MnFePtNi [Pmmm], uniaxially strained by +2.4% along [100], zero transverse strain by WC => net magnetic moment 1.8 μB per atom
NdFeSi [P4/nmm], -4.5% biaxial (001) strain at constant perpendicular cell length by GGA-PBE (remark: doubtful) => net magnetic moment 1.0 μB per atom [measured: unstrained NdFeSi (PbFCl type, P4/nmm): saturation moment per atom 0.467 μB]
VCl2 [C2/m] by r²SCAN0 => net magnetic moment 0.0 μB per atom
CrTiNbN₃ [P3m1], (0001) plane strained biaxially by -2% by GGA-PBE (remark: doubtful) => net magnetic moment 0.4 μB per atom